formula & system & functional & remark & thermodynamic transition level ε(0/-2) relative to the valence band maximum of amorphous La$_{2}$O$_{3}$ [eV] \\
\hline
oxygen interstitial close to the amorphous La$_{2}$O$_{3}$/amorphous SiO$_{2}$ interface & 2.7 Å deep in amorphous La$_{2}$O$_{3}$ measured from interface 1, 0 state with 2 La and 1 O neighbours, -2 state with 3 La and 1 Si neighbours & HISS & one site in one model; includes a wider rearrangement of the stack; the defect moves or rebonds away from this site; not converged with the cell's size; the same calculation in HSE06 missed its lab check & 2.01 \\